{"formula": "an interstitial H2 molecule in amorphous In-Ga-Zn oxide (In:Ga:Zn = 5:1:3)", "case": "Fermi level at the conduction band minimum, against H2 gas", "xc": "r2SCAN", "remark": "a learned potential made the glass; not checked against measurements", "standard deviation of the formation energy across sites next to voids where H2 remains intact (q = 0) [eV]": 0.15}